Simulation summary

## La₄O₄SeS₂(100) surface [No. 38]
r²SCAN+rVV10 results
remark: a learned potential puts a cut that couldn't be used 0.10 J/m² lower
semilocal electron affinity: 2.45 eV
semilocal ionisation energy: 4.96 eV

## Zn₂Ni(BF₄)₂F₆(0001) surface [No. 148]
r²SCAN+rVV10 results
semilocal electron affinity: 9.24 eV
semilocal ionisation energy: 11.13 eV

## lead selenide(010) surface [No. 63]
r²SCAN+rVV10 results
remark: the crystal distorts in a learned potential
semilocal electron affinity: 3.53 eV
semilocal ionisation energy: 4.62 eV
measured: PbSe (Fm-3m): electron affinity 4.2 eV

## Ga₆SnO₁₀F₂(201) surface [No. 12]
r²SCAN+rVV10 results
semilocal electron affinity: 5.97 eV
semilocal ionisation energy: 8.57 eV

## Mg₃Hg₂Se₅(001) surface [No. 119]
r²SCAN+rVV10 results
semilocal electron affinity: 4.70 eV
semilocal ionisation energy: 5.68 eV

## WMoS₄(100) surface [No. 38]
r²SCAN+rVV10 results
semilocal electron affinity: 4.38 eV
semilocal ionisation energy: 5.42 eV

## CrV5F24 [P2], (010) surface
r²SCAN+rVV10 results
remark: from the mean of two faces 0.6 eV apart
semilocal electron affinity: 7.04 eV
semilocal ionisation energy: 7.50 eV

## 10H-SiC [P3m1], (11-20) surface
r²SCAN+rVV10 results
semilocal electron affinity: 3.28 eV
semilocal ionisation energy: 5.98 eV
measured: SiC (4H, P63mc): electron affinity 3.2 eV; SiC (phase not stated): ionisation energy 6.5 eV (approximate value)